Calculated properties

* reaction PtCl2(CO)2* → PtCl(CO)2* + Cl* on Si-terminated PtSi(011) (axes b < a < c) precovered with 5.7 Cl per nm², A = 1.58 nm²: rev-vdW-DF2 (remark: the saddle has no imaginary mode on a rigid slab; the surface itself rearranges; the saddle is mainly another motion than the bond's breaking) d(Pt–Cl) at the transition state for the bond being cleaved 3.29 Å, transition-state net Bader charge of the adsorbate -1.16 e, ΔE_ZPE‡ for the forward reaction -0.02 eV